First-principles data

HSE06 hybrid DFT predicts that monoclinic MgSnAsP (0 1 0) in Cc (terminated by SnAsP over Mg, from the bulk band edges) has an ionization potential of 5.64 eV. r2SCAN meta-GGA gives the (100) surface of Ba2TbNbO6 in I4/m (ending in O over O and Ba2TbNbO2) an outer atoms move out from slab middle (O) of -0.37 Å. r2SCAN meta-GGA gives the (101) surface of Zr2Pt2GaBi in I-42d (ending in half a plane of Pt over ZrBi) an outer atoms move out from slab middle (Pt) of -0.33 Å. HSE06 hybrid DFT predicts that B on Ge's site next to a vacancy of Si in zinc-blende SiGe in F-43m (an ordered alloy) (remark: another spin is within 0.1 eV) has a net spin moment (charge -1) of 2 μB.